First-principles data

1. gas-phase ligand exchange MoOF4 + Al(N(CH3)2)3 → MoO(N(CH3)2)F3 + Al(N(CH3)2)2F: collision theory for hard spheres 5 Å across (remark: not checked against measurements; no saddle was found, and the real rate may be far lower; one step's saddle wasn't found in DFT) log10 of an upper bound on the high-pressure-limit rate coefficient in cm³ molecule⁻¹ s⁻¹ at 100 °C -9.6, log10 of an upper bound on the high-pressure-limit rate coefficient in cm³ molecule⁻¹ s⁻¹ at 200 °C -9.6, log10 of an upper bound on the high-pressure-limit rate coefficient in cm³ molecule⁻¹ s⁻¹ at 300 °C -9.5, log10 of an upper bound on the high-pressure-limit rate coefficient in cm³ molecule⁻¹ s⁻¹ at 400 °C -9.5
2. hydroxylated monoclinic HfO2(001), with 7.6 bridging OH per nm², reaction O-H* + O-SiH(NMe2)2* → (O)2SiH(NMe2)* + HNMe2 (later ligand exchange; following O-H* + SiH(NMe2)3 → O-SiH(NMe2)2* + HNMe2; the grafted Si is bonded to one O of the surface), 1.06 nm² cell: r²SCAN+rVV10 (remark: so low a frequency is only rough) lower limit on νi of the TS imaginary mode 66 cm-1
3. amorphous-phase Si4O5N2, reaction Si-N + H2 → Si-H + H-N of one molecule with one Si-N bond, lowest of all such bonds tested: r²SCAN+rVV10 (remark: this method missed its lab check on reaction energies; a learned potential made the glass) energy change on reaction, starting from the free gas and the gas-free glass (negative when favoured) -1.49 eV
4. Ta4N3 (space group No. 139), osmium atom occupying a nitrogen lattice site (OsN), NaCl-type lattice with ordered vacancies, most favourable of the nonequivalent sites: r2SCAN meta-GGA (remark: not checked against measurements; the ideal crystal is unstable in this method) E_sol(Os) vs. bulk Os and N2 8.64 eV
5. tetragonal (P42/nmc) ZrO2 with Sr on 6.25% of the cation sites and W on 6.25% of the cation sites, stress-free, one quasi-random Zr28Sr2W2O64 cell: r²SCAN+rVV10 average Bader charge of Sr 1.60 e, average Bader charge of Zr 2.69 e, average Bader charge of W 3.11 e, average Bader charge of O -1.33 e
6. 4H-silicon carbide, phosphorus–scandium defect pair (PC–ScSi), on the quasi-cubic site of C and the quasi-cubic site of Si, net spin 1 μB at charge +1 and 0 μB at charge 0: r2SCAN meta-GGA (remark: such values missed their lab check) Franck–Condon relaxation energy in charge state +1 after a vertical transition from charge state 0 0.17 eV, Huang–Rhys S of the final charge state +1 after a vertical transition at the geometry of charge state 0 2.8, energy of the effective phonon mode at charge +1, 1D configuration coordinate for the +1/0 transition 41 meV, Franck–Condon relaxation energy in charge state 0 after a vertical transition from charge state +1 0.29 eV, Huang–Rhys S of the final charge state 0 after a vertical transition at the geometry of charge state +1 4.5, energy of the effective phonon mode at charge 0, 1D configuration coordinate for the +1/0 transition 53 meV
7. diamond cubic silicon, selenium–chlorine defect pair (Se_Si–Cl_i), charge 0, spin 1/2, about Cs symmetry, nucleus: Si with 1 Cl at 2.06 Å and 3 Si at 2.32 to 2.33 Å, 4.76 Å from the atom with the most spin: HSE06 hybrid DFT (remark: probably depends on the cell's size; sensitive to the k-mesh; the isotropic part lacks core polarization) weakest principal silicon-29 hyperfine coupling -16.7 MHz, ²⁹Si hyperfine parameter A2 (principal values ordered by magnitude) -17.1 MHz, ²⁹Si principal hyperfine coupling constant of largest magnitude -20.3 MHz
8. amorphous In-Zn mixed oxide with a molar In-to-Zn ratio of 1:3, O atom (bonded to 4 Zn; 3.88 Å from the defect) at an O vacancy holding one H (charge -1; as H on metal; the missing O was bonded to 3 In and 1 Zn; nearest metals In at 1.6 Å, In at 2.0 Å, Zn at 2.3 Å, In at 2.7 Å and In at 3.6 Å): LAK on r²SCAN geometries (remark: such values missed their lab check; a learned potential made the glass; it may ionize in a larger cell; metals trap two of the electrons, and in HSE06 such forms are almost never as stable as charge +1) C_Q (e²qQ/h) of ¹⁷O -2.54 MHz
9. amorphous Al2O3 on amorphous InGaZn4O7, In atom (bonded to 6 O at 2.12 to 2.47 Å; bonded to the added O; 0.5 Å into the amorphous InGaZn4O7 from the interface) at interstitial O (charge -2; 0.3 Å into the amorphous Al2O3 from the interface) in a stack: HSE06 ΔSCF (remark: atoms' shifts narrowly missed their lab check; one small model of the interface; includes a wider rearrangement of the stack; atoms move off their sites) In 3d CLS vs. mean BE inside defect-free a-InGaZn4O7 0.14 eV
10. (0001) surface of β-Si3N4 with NH2 and NH coverages of 6.0 and 6.0 nm⁻², V atom (in Cl2OV; bonded to O and 2 Cl, and to N of the surface) of the adsorbed product of the step N-H* + VOCl3 → N-VOCl2* + HCl, coverage 0.67 × 10¹⁴ cm⁻²: r²SCAN+rVV10 (remark: the product may have lower forms) bonded V–O distance 1.58 Å, bonded V–Cl distance 2.18 Å, V(adsorbate)-N(surface) bond distance 1.77 Å, height along the surface normal, measured from the adsorbate-free slab's topmost heavy atom 1.7 Å
11. 2H-molybdenum disulfide, selenium–selenium defect pair (SeS–SeS), 2H polytype, experimental lattice constants, charge state 0: r2SCAN meta-GGA average Bader charge of 3 Mo atoms 1.9 Å from the defect center 1.15 e, average Bader charge of 11 S atoms 3.5 Å from the defect center -0.63 e, q_Bader(Mo) for one atom 3.7 Å from the defect center 1.24 e, average Bader charge of 2 Mo atoms 4.8 Å from the defect center 1.24 e, average Bader charge of 2 Mo atoms 4.9 Å from the defect center 1.24 e, q_Bader(S) for one atom 5.7 Å from the defect center -0.62 e
12. non-centrosymmetric orthorhombic Pca21 ZrO2 with Se on 1.56% of the anion positions, zero stress, Zr32O63Se supercell, homogeneous switching with the polar and spacer layers exchanging roles: DFT (PBEsol) (remark: not checked against measurements) polarization reversal barrier 52.5 meV per formula unit, ΔE between final and initial polarization states, E_final − E_initial, with dopants kept on their original sites 23.6 meV per formula unit, spontaneous polarization Ps (half the switched charge along c) 52.8 μC/cm²